Simulation summary

optB86b-vdW on r²SCAN geometries gives vacancy-mediated vanadium diffusion in cubic RhAl (space group No. 221) (substitutional on the Rh site, paired with a Rh vacancy, chemical potentials limited by the elemental phases or spontaneous vacancy formation, competing compounds neglected) (remark: the same calculation in r2SCAN missed its lab check; an upper bound; diffusion in real samples may be far faster) a Rh-rich activation energy for diffusion via equilibrium vacancies of 5.04 eV and an Al-rich activation energy for diffusion via equilibrium vacancies of 3.31 eV.
r2SCAN meta-GGA predicts that vacancy-mediated Hf diffusion in cubic W (space group No. 229) (occupying the W lattice site, associated with a missing W atom) (remark: this method missed its lab check on differences between solutes) has an activation energy of diffusion with equilibrium vacancies of 5.41 eV and an activation energy of diffusion at a fixed vacancy concentration of 1.80 eV.